Computed values

- Rb$_{2}$PtS$_{2}$ (space group #71), under uniaxial strain of -3.6% in the [100] direction: PBE d$_{max}$ from Rb to its first coordination shell 4.294 Å, avg. transverse strain ε$_{T}$ 1.002 %
- rubidium-intercalated graphite (RbC$_{8}$), under uniaxial strain of -1.5% in the [010] direction: r2SCAN d$_{max}$ from Rb to its first coordination shell 3.190 Å, avg. transverse strain ε$_{T}$ 0.196 %
- RbNaH$_{2}$O$_{2}$ (space group #6), +1% (001) biaxial strain: PBE (remark: doubtful) d$_{max}$ from Rb to its first coordination shell 3.575 Å
- CsRbLi$_{4}$Cl$_{6}$ (space group #12), -1% (001) biaxial strain: PBE d$_{max}$ from Rb to its first coordination shell 4.425 Å, lattice strain Δd/d$_{0}$ of the (001) planes 0.456 %